Simulation summary

Task: estimate the DFT (PBEsol) result for the (101) face of VPd5Cu4 in P4/mmm, No. 123 (11.8-Å-thick slab).
Answer: density of states within about 0.2 eV of the Fermi level 0.639 states/eV per atom and largest spin moment on one atom 0.000 μB

Q: What does HSE06+D3(BJ) give for a sheet of InSbTe3 in Pnma (1 layer)?
A: The electron affinity is 3.98 eV.

Task: estimate the DFT (PBEsol) result for Nb5C2 in C2/c, No. 15.
Answer: formation energy -0.40 eV/atom

Q: What does r2SCAN meta-GGA give for an antimony-on-yttrium substitution in scheelite-type YVO4 in I41/a, No. 88 (1 out of 4)?
A: The substitution energy is 7.69 eV.

Q: What does DFT (PBEsol) give for a neutral missing cerium atom in CeNiGa6 in P4/mmm, No. 123 (32-atom host supercell) (remark: doubtful)?
A: The spin polarisation near the Fermi level is 12.24 % and the net spin moment of the cell is 0.599 μB.

Task: estimate the HSE03 result for a sheet of WMo2S6.
Answer: electron affinity 4.30 eV

Q: What does r2SCAN meta-GGA give for neutral boron at an interstitial site in La2GaSb4 in P-4m2, No. 115 (28-atom supercell, elemental reference states)?
A: The formation energy is 2.88 eV.

Q: What does r2SCAN meta-GGA give for the (010) face of Sc6SbSe5 in C2/m, No. 12 (5.8-Å-thick slab)?
A: The computed band gap is 0.00 eV.

Task: estimate the DFT (PBEsol) result for a (10-10) film of Mg6La2Ge3 (about 7 Å thick (on the ordered crystal's own axes), with Si for the outermost Ge).
Answer: mean distance to the nearest neighbour 2.762 Å, height between the outermost atoms 5.288 Å and distance from a replaced site to the nearest atom of the rest of the film 2.579 Å

Q: What does HSEsol+SOC give for the (010) face of BaSI in C2/m, No. 12 (9.5-Å-thick slab)?
A: The ionization energy is 5.10 eV.

Q: What does PET-OMAD-S (machine-learned potential) give for neutral lithium at an interstitial site in Y2Sc4AlN7 in R-3m, No. 166 (42-atom supercell, elemental reference states)?
A: The formation energy is 1.94 eV.

Q: What does HSE06 hybrid DFT give for the (11-20) surface of KAcSeTe in R3m (9.3 Å film)?
A: The electron affinity is 2.05 eV.

Task: estimate the DD-RSH-CAM result for an arsenic-on-oxygen substitution in zircon-type ZrSiO4 (1 out of 32).
Answer: computed widest gap near the Fermi level 3.215 eV, computed gap between filled and empty levels 3.215 eV, net spin moment of the cell 1 μB and largest spin moment on one atom 0.341 μB
Experiment gives undoped ZrSiO4 (body-centred tetragonal, I41/amd) a band gap of 6.5 eV (approximate experimental value).

Q: What does rVV10 give for a neutral selenium-on-tellurium antisite defect (site 1 of 2) in ordered W0.5Mo0.5S0.5SeTe0.5 in P3m1, No. 156 (48-atom supercell, elemental reference states)?
A: The formation energy is -0.96 eV.

Q: What does r2SCAN meta-GGA give for a nickel-on-manganese substitution in Cu2InMnSe4 in I-42m, No. 121 (1 out of 4)?
A: The substitution energy is 1.49 eV.

Task: estimate the PET-OMat-S+D3(BJ) (machine-learned potential) result for a zinc-on-bismuth substitution in tetradymite-type Bi2Se2Te (1 out of 14).
Answer: substitution energy 0.30 eV

Q: What does BEEF-vdW give for the (010) surface of Nb5Al in Cmmm (20.4 Å film)?
A: The density of states within about 0.2 eV of the Fermi level is 1.034 states/eV per atom.

Task: estimate the DFT (PBEsol) result for Fe2Co19Pd9 in P31m, No. 157 (closely spaced dopants).
Answer: density of states within about 0.4 eV of the Fermi level 0.982 states/eV per atom, spin polarisation near the Fermi level -59.27 %, net spin moment of the cell 40.65 μB, largest spin moment on one atom 2.893 μB and interaction energy of the pair (negative for attraction) 0.083 eV

Task: estimate the TM result for GaAl3B4CN7 in P1, No. 1 (closely spaced dopants) (remark: doubtful: it includes the strain energy of another functional's geometry).
Answer: interaction energy of the pair (negative for attraction) -3.896 eV

Task: estimate the DFT (PBEsol) result for In substituting for Sn in Fe3SnC in Pm-3m (1 in 8) (remark: doubtful).
Answer: net spin moment of the cell 0.937 μB

Q: What does PET-OMat-S (machine-learned potential) give for HfZrSn in P-62m, No. 189?
A: The bulk modulus is 111 GPa.

Q: What does DFT (PBEsol) give for a sulfur-on-oxygen substitution (site 2 of 2) in V3MoO6 in R3, No. 146 (1 out of 24) (remark: doubtful: it relaxed to a cell whose proportions differ from the given one's by over 8%)?
A: The density of states within about 0.4 eV of the Fermi level is 0.491 states/eV per atom, the spin polarisation near the Fermi level is 19.10 %, the net spin moment of the cell is 12.2 μB and the largest spin moment on one atom is 1.102 μB.

Q: What does r²SCAN+SOC give for the (110) surface of WIr2In in P4/mmm (4.0 Å film)?
A: The work function is 4.69 eV.

Task: estimate the vdW-DF-cx result for the (100) surface of VCo5 in Cmmm (8.7 Å film) (remark: doubtful: it includes the strain energy of another functional's geometry).
Answer: surface energy 3.42 J/m2

Q: What does DFT (PBEsol) give for the (110) surface of In8Sn3 in C2/m (13.0 Å film) (remark: doubtful)?
A: The density of states within about 0.2 eV of the Fermi level is 0.451 states/eV per atom.

Q: What does r2SCAN meta-GGA give for Mn substituting for Fe in FeIr7 in I4/mmm (1 in 4)?
A: The density of states within about 0.4 eV of the Fermi level is 0.815 states/eV per atom, the spin polarisation near the Fermi level is -4.22 % and the largest spin moment on one atom is 3.576 μB.

Q: What does GW (G0W0 from r²SCAN) give for an iridium-on-titanium substitution in lithium niobate-type MgTiO3 (dopant: Ir, 12.5%) (remark: doubtful)?
A: The computed widest gap near the Fermi level is 2.007 eV.
In experiments on undoped MgTiO3 (R-3), the band gap is 3.7 eV (298 K).

Task: estimate the DFT (PBEsol) result for CuSnSbSe3 in P21/m, No. 11.
Answer: shortest distance between two atoms 2.489 Å

Task: estimate the HISS+SOC result for the (110) surface of SrPtO3 in Cmcm (12.2 Å film).
Answer: computed smallest direct gap 2.701 eV

Task: estimate the HSE06 hybrid DFT result for a neutral missing antimony atom in ordered Na2AuAs0.5Sb0.5 in Amm2, No. 38 (32-atom host supercell).
Answer: computed widest gap near the Fermi level 0.754 eV and computed gap between filled and empty levels 0.000 eV

Task: estimate the optB88-vdW result for neutral hydrogen at an interstitial site in ordered In0.25Ga0.5Al0.25Sb in I-42m, No. 121 (32-atom supercell, elemental reference states) (remark: doubtful: it includes the strain energy of another functional's geometry).
Answer: formation energy 1.37 eV

Task: estimate the DSH result for a neutral O vacancy (site 8 of 8) in SrUSe2O8 in P-1 (24-atom cell).
Answer: computed gap between filled and empty levels 3.608 eV